* gallium and vanadium co-doped tetragonal-phase ZrO2 (P42/nmc), at 6.25% and 6.25% of cation sites, respectively, fully relaxed, single Zr28Ga2V2O64 SQS: r2SCAN+rVV10 (remark: this method missed its lab check; the tetragonal cell is distorted, and is tetragonal only on average) relative energy (monoclinic phase = 0) -7.1 meV per formula unit